First-principles data

* titanium disilicide in Fddd, dissolved Ge, Δμi ≤ 0 and vacancy E_f ≥ 0 as the only bounds on the rich limits, no limits from other compounds: optB86b-vdW on r2SCAN geometries (remark: not checked against measurements) Q_int (equilibrium, Ti-rich, from the most stable site) 3.79 eV, Q_int (equilibrium, Si-rich, from the most stable site) 2.96 eV
* TaC in Fm-3m, dissolved Ge, rich limits set by the pure elements or spontaneous vacancies, ignoring other compounds: PBEsol on r2SCAN geometries (remark: not checked against measurements) Q_int (equilibrium, Ta-rich, from the most stable site) 8.90 eV, Q_int (equilibrium, C-rich, from the most stable site) 9.33 eV